Computed values

Formula	Symmetry	Method	Electric field gradient V<sub>zz</sub> at the K site [10²¹ V/m²]	Field-gradient asymmetry (V<sub>xx</sub> − V<sub>yy</sub>)/V<sub>zz</sub> at the K nucleus	NQR transition frequency of potassium-39 [MHz]	³⁹K QCC [MHz]
trigonal K<sub>2</sub>Pb<sub>2</sub>Ge<sub>2</sub>O<sub>7</sub>	P-3	r2SCAN	0.47	0.00	0.34	0.69